Calculated properties

| compound | space group | case | functional | result |
|---|---|---|---|---|
| RuPSe | P21/c | +2.25% biaxial strain in the (001) plane, other dimensions held | GLLB-SC | calculated energy gap 0.51 eV |
| Ba₅Sb₂OTe | P4/mmm, tetragonal | on the lattice of Ba5Sb2OSe | DD-RSH-CAM | calculated lowest direct bandgap 1.190 eV |